PET-MAD-S 1.6 (machine-learned potential) predicts that Y2InN3 (space group Immm) has an isotropic shear modulus μ (Hill approximation) of 98.12 GPa, an E_Hill of 246.8 GPa, a polycrystalline Poisson's ratio ν (Hill average) of 0.258, a longitudinal wave speed cL in a polycrystal of 6.739 km/s, a transverse wave speed cT in a polycrystalline solid of 3.850 km/s and an elastic Debye temperature θD of 528.6 K. PBEsol gives Co6TiSiGe5 (space group P6mm, No. 183) (+0.75% [0001] uniaxial strain) an average transverse strain of -0.208 %. PET-OMat-S (machine-learned potential) gives intermetallic TaMoCo6 (space group P4/mmm, No. 123) an isotropic shear modulus μ (Hill approximation) of 122.2 GPa, an E_Hill of 310.5 GPa, a c11 of 333.1 GPa, a c12 of 176.2 GPa, a c13 of 170.5 GPa and a c33 of 332.9 GPa. r2SCAN gives Na3LiNb4O12 (space group C2) (+0.75% biaxial strain in the (001) plane) a calculated band gap Eg of 4.14 eV. PBEsol gives CsBrF (space group I4/mmm, No. 139) an average volume per atom of 29.9 Å^3/atom. GFN1-xTB (tight binding) gives zinc-blende Sn0.5Ge0.5 a total-energy difference E − E_I-4m2 of 135.0 meV/atom. PBEsol predicts that ordered SnSe0.5Te0.5 (space group P4/mmm, No. 123) (lattice fixed to that of Pb2SeTe) has a mean nearest-neighbour (NN) spacing of 3.143 Å and a Sn-site bond length averaged over the 6 nearest neighbours of 3.144 Å. PBE+D3(BJ) predicts that ZrSnSe4 (zirconium tin selenide) (space group P-3m1, No. 164) ((0001) in-plane biaxial strain of +2.4%, no out-of-plane cell relaxation) has a calculated minimum vertical band gap of 0.933 eV.